According to GGA-PBEsol, TaW2MoN4 (Amm2) has a Debye temperature from elastic wave velocities of 566.9 K. At the LDA level, CsLiSe (P4/nmm) shows a Debye temperature from elastic wave velocities of 199.4 K.